DFT results

crystal	space group	system	theory	remark	result
O-vacancy defect near the interface between GeO2 and Ge(001)	-	site in the amorphous GeO2 film, 0.4 Å off interface 1, CN = 2 (Ge)	HISS	one site in one model; a metastable level in HSE06; the same calculation in HSE06 missed its lab check	thermodynamic charge-state transition energy (-1/-2) from the top of the germanium valence band 0.70 eV
tetragonal zirconium trialuminide	I4/mmm	isolated [100] wire in vacuum, 0.94 nm in diameter,, D0_23, 16-atom axial repeat (Al12Zr4)	DFT-r2SCAN	magnetic here, unlike the bulk, perhaps spuriously; its moments gain little, and may vanish with more k-points	g(EF), electronic density of states per atom at the Fermi level 0.540 states/(eV atom)
zinc-blende ZnSe	-	nitrogen-vacancy pair (N_Se–V_Zn), charge -2, C3v symmetry, local vibrational mode: the highest of 2, 2-fold degenerate	DFT-r2SCAN	-	wave number within the harmonic approximation 560 cm-1; harmonic wavenumber for a supercell of 64 lattice sites with single-k-point sampling 562 cm-1; harmonic wavenumber after ¹⁴N → ¹⁵N isotopic substitution at the defect N atom 542 cm-1
N2 adsorbed on Rh(111) precovered with 2.5 Me-amd per nm²	-	1.57 nm² cell, Me-amd: N,N'-dimethylacetamidinate	rev-vdW-DF2	-	shortest adsorbate-to-substrate N–Rh bond distance 1.90 Å; intra-adsorbate N–N bond length 1.13 Å
the aqueous oxidation of the Si-C bond of Si(OH)F2-CH2SiH3 (a cluster model of SiC or SiCO) by HO2⁻	-	3 further explicit waters, etchant at 1 mol/L, multistep oxidation	PBE0-D3(BJ)/SMD//B3LYP-D4	this method missed its lab check; the change with temperature is unreliable; B3LYP-D4 and ωB97M-V disagree, so the saddle may be misplaced	log10 of the Eyring rate constant per bond (s⁻¹) at 80 °C and 1 M etchant -1.7
amorphous HfO2 on an amorphous InGa3Zn2O8 substrate	-	O atom (bonded to 1 H at 0.96 Å and 2 Ga at 1.86 to 1.99 Å; bonded to the added H; 3.7 Å into the amorphous InGa3Zn2O8 from the interface) at an O vacancy with added H (charge +3; 4.2 Å into the amorphous InGa3Zn2O8 from the interface) in a stack	DFT-HSE06	one small model of the interface; includes a wider rearrangement of the stack; atoms move off their sites; the passivant doesn't stay bonded at the defect	ground-state IAO charge of O -0.71 e
(0001)-oriented α-Al2O3 with its surface hydroxylated to 15.3 bridging OH per nm²	-	surface O atom (bonded to H and 2 Al, and to Al of the adsorbate; donating 2 H bonds to O; 0.1 Å above the adsorbate-free surface's top heavy atom) beside intact adsorbed Al(OMe)3, surface coverage 0.73 nm⁻²	r2SCAN+rVV10	-	d_O-H 0.99 Å; minimum O–Al bond length 1.92 Å; largest bond length d(O–Al) 2.16 Å; O–Al bond length to the adsorbate 1.83 Å; min. donated HB length (H···O) 2.00 Å
adsorbed CH3CH2OH on Ir(111) with preadsorbed Cl at 7.8 atoms/nm²	-	1.03 nm² of surface per periodic cell	r2SCAN+rVV10//rev-vdW-DF2	the same calculation in rev-vdW-DF2 missed its lab check on clean surfaces; the layer rearranges into a higher form than its reference, and a lower one may exist; the search may have missed a lower arrangement of the layer	adsorption energy (negative values indicate binding) -0.92 eV; weakening of adsorption relative to the clean surface (positive if weaker) 0.08 eV
wurtzite AlN	P63mc	B on Al's site next to Si on Al's site, charge 0, spin 1/2, about C1 symmetry, nucleus: B with 3 N at 1.59 Å and 1 Al at 2.46 Å, part of the defect and with the most spin	DFT-HSE06	in a test radical the isotropic part was over 25% off the all-electron value	smallest-magnitude principal value of the ¹¹B hyperfine tensor 66.4 MHz; ¹¹B principal hyperfine component A2 (intermediate in magnitude) 66.4 MHz; largest-magnitude principal value of the ¹¹B hyperfine tensor 165 MHz; part of the ¹¹B hyperfine constant a_iso due to core-electron spin polarization -44.5 MHz
HfSiO4	I41/amd	F on O's site next to Ti on Hf's site, charge 0, spin 1/2, about Cs symmetry, nucleus: Ti with 7 O at 2.01 to 2.33 Å, part of the defect and with the most spin	DD-PBE0 on HSE06 geometries	transition-metal guests' couplings missed their lab check; the orbital term is left out, and may be large	axial component of the ⁴⁷Ti hyperfine tensor, (A∥ − a_iso)/2 16.9 MHz
hexagonal tantalum nitride	P-62m	germanium interstitial (Ge_i)	RPBE on r2SCAN geometries	not checked against measurements; may not be converged with the cell's size; it pushes an atom of N off its site	E_sol(Ge) vs. bulk Ge 7.28 eV
chlorinated (-111) facet of m-HfO2 carrying 9.2 Cl per square nanometre	-	reaction Hf* + 4 Cl* + NH3(g) → Hf vacancy + HfCl3(NH2)(g) + HCl(g) at a top Hf atom (originally bonded to 4 O and 3 Cl), simulation cell with a 1.31 nm² cross-section parallel to the surface	rev-vdW-DF2//r2SCAN+rVV10	r2SCAN+rVV10 missed its lab check on which materials etch; includes the strain of a crowded layer; may include a rearrangement of the surface	ΔE_rxn per atom removed (overall reaction) 1.66 eV